Simulation summary

compound  case  theory  remark  result
SiO₂-capped bcc Mo(100), thin cap generated by melt-quench  layer of 40 atoms per nm², mean of 2 samples, 159 Å² surface cell  r2SCAN  a learned potential made the layer; the bare face reconstructs in this cell  mean Mo-O bond length between added atoms and the substrate 2.13 Å; mean Mo-Si bond length between added atoms and the substrate 2.64 Å
Mo/Si-terminated A15 Mo3Si(100) with 15.7 O atoms per nm², deposited at random and annealed  mean of 2 samples, 95 Å² surface cell  r2SCAN  -  mean Mo-O bond length between added atoms and the substrate 2.09 Å; mean Si-O bond length between added atoms and the substrate 1.67 Å